zinc-blende SiGe ((001) plane strained biaxially by -1.5%) was studied in PBEsol, where its lowest zone-center optical phonon frequency (negative if imaginary) equals 412.6 1/cm.
Within PBEsol, LiTaO3 [Cmcm] is found to have a lowest zone-center optical phonon frequency (negative if imaginary) of 66.22 1/cm.
matlockite-type SrFCl was studied in PBEsol, where its lowest zone-center optical phonon frequency (negative if imaginary) equals 104.2 1/cm.
InS [C2/m] was studied in PBE+D3(BJ), where its lowest zone-center optical phonon frequency (negative if imaginary) equals 52.95 1/cm.
Within PET-OMat-S (machine-learned potential), TaMnNiAl [F-43m] is found to have a lowest zone-center optical phonon frequency (negative if imaginary) of 189.6 1/cm.
Within MACE-MPA-0 (machine-learned potential), NaAgCl2 [P3m1] is found to have a lowest zone-center optical phonon frequency (negative if imaginary) of 32.11 1/cm.
A two-dimensional crystal of TaS2 (in-plane εxx = εyy = +2.4%) was studied in PW91, where its lowest zone-center optical phonon frequency (negative if imaginary) equals 203.9 1/cm.
Within PBEsol, MgO [P42/mnm] is found to have a lowest zone-center optical phonon frequency (negative if imaginary) of 103.3 1/cm.
BaPbHf2O6 [Amm2] was studied in MACE-MPA-0 (machine-learned potential), where its lowest zone-center optical phonon frequency (negative if imaginary) equals -28.21 1/cm.
MoCrO5S [Pm] (-1.5% biaxial strain in the (001) plane, other dimensions held) was studied in PBE+D3(BJ), where its lowest zone-center optical phonon frequency (negative if imaginary) equals 30.13 1/cm.
Within CHGNet 0.3.0 (machine-learned potential), MnAu2 [I4/mmm] (under an applied pressure of 10 GPa) is found to have a lowest zone-center optical phonon frequency (negative if imaginary) of 95.30 1/cm.
PbCdH4 [P4/mmm] was studied in LDA, where its lowest zone-center optical phonon frequency (negative if imaginary) equals -723.2 1/cm.
Within PET-OMat-S (machine-learned potential), Sr2TiMnO6 [P4/mmm] (remark: not the ground state) is found to have a lowest zone-center optical phonon frequency (negative if imaginary) of -37.26 1/cm.
Within PBE, NaCaAsO4 [Pnma] is found to have a lowest zone-center optical phonon frequency (negative if imaginary) of 74.28 1/cm.
D022 VAl3 [I4/mmm] (+1.2% biaxial strain in the (001) plane) was studied in PET-MAD-S 1.6 (machine-learned potential), where its lowest zone-center optical phonon frequency (negative if imaginary) equals 248.0 1/cm.
Within MACE-MPA-0 (machine-learned potential), Ti6GaAlC2 [P4/mmm] is found to have a lowest zone-center optical phonon frequency (negative if imaginary) of 125.7 1/cm.
V3Fe3Co2 [P-4m2] was studied in PET-OMat-S (machine-learned potential), where its lowest zone-center optical phonon frequency (negative if imaginary) equals 146.7 1/cm.
Within PBE+D3(BJ), HgZn3S4 [P-4m2] is found to have a lowest zone-center optical phonon frequency (negative if imaginary) of 35.06 1/cm.
Within r²SCAN, KLiTe2 [P63/mmc] (under an applied pressure of 1.5 GPa) is found to have a lowest zone-center optical phonon frequency (negative if imaginary) of -40.90 1/cm.
Within LDA, Ga2AlN3 [P3m1] (-1.5% [11-20] uniaxial strain) is found to have a lowest zone-center optical phonon frequency (negative if imaginary) of 120.2 1/cm, a mean high-frequency relative permittivity of 5.230 and a long-wavelength refractive index n∞ averaged over polarisation directions of 2.287.
Within PBE, cubic perovskite BaTiO3 (-1.6% [110] uniaxial strain) is found to have a lowest zone-center optical phonon frequency (negative if imaginary) of -260.2 1/cm.
HfRh3 [Pm-3m] (-1.2% biaxial strain in the (001) plane) was studied in rev-vdW-DF2, where its lowest zone-center optical phonon frequency (negative if imaginary) equals 127.9 1/cm.
wurtzite InN [P63mc] was studied in PW91, where its lowest zone-center optical phonon frequency (negative if imaginary) equals 83.46 1/cm.
Within MACE-MPA-0 (machine-learned potential), Ce2Pt2CdPb [Cm] is found to have a lowest zone-center optical phonon frequency (negative if imaginary) of 49.51 1/cm.